Simulation summary

baddeleyite-type HfO2, Mo(i), net magnetization 1 μB (q = +1), 0 μB (q = 0) by DFT-r2SCAN (remark: the spin is unsure; the host also self-traps holes; such energies were too low in their lab check) → E_em for hole capture at q = 0 (vertical, if radiative) 2.78 eV, vertical absorption energy for exciting a valence band electron to the defect at charge +1 4.34 eV